When hafnium(IV) oxide [Pmn2_1] (+3.38% shear, axes [100] and [010]) is calculated with DFT-r2SCAN, the electron band mass is 1.07 m_0. We ran DFT-PBEsol on wurtzite-stannite Cu2ZnGeS4 [Pmn21] and found that its electron band mass is 0.13 m_0. We ran r2SCAN+D4 on C6H4BrNO [P2_1] (at p = 8 GPa) and found that its electron band mass is 3.16 m_0. When CsY2TlTe4 [P-6m2] (+2.4% biaxial strain in (0001), no Poisson relaxation) is calculated with DFT-HSE06, the electron band mass is 0.55 m_0. When Al2GeS [I-42d] (at 4 GPa) is calculated with optB88-vdW, the electron band mass is 0.31 m_0. When ordered In0.5Al0.5BN2 [I-42m] is calculated with DFT-PBEsol, the electron band mass is 0.34 m_0. We ran DFT-PBEsol on germanium carbide [R3m] (constrained to the SiC lattice) and found that its electron band mass is 0.39 m_0. When ordered Ba1.5Sr0.5ZnO3 [C2] is calculated with DFT-r2SCAN (remark: doubtful), the electron band mass is 0.64 m_0. We ran DFT-r2SCAN on Si3C4 [C2/m] (constrained to the Ge3C4 lattice) and found that its electron band mass is 0.44 m_0. When Y4Li4Se3STe4 [Pm] is calculated with SG4 (remark: doubtful), the electron band mass is 0.84 m_0. We ran AK13 on indium pyrosilicate [C2/m] ((010)-plane biaxial strain: -3%) and found that its electron band mass is 0.48 m_0. We ran rVV10 on CCl3F3Si [C2/m] (at p = 1 GPa) and found that its electron band mass is 1.90 m_0.